Calculated properties

[DFT-r2SCAN] M'-LuTaO4: density = 9.74 g/cm³, energy above competing phases = -63 meV/atom, cohesive energy = 7.43 eV/atom [measured: LuTaO4 (phase not stated): density 9.75 g/cm³]
[DFT-r2SCAN] Ir3 Li1 Pu4 (I4/mcm, tetragonal): density = 15.81 g/cm³, energy above competing phases = 9 meV/atom, cohesive energy = 5.07 eV/atom, states at Fermi level = 1.12 per eV per atom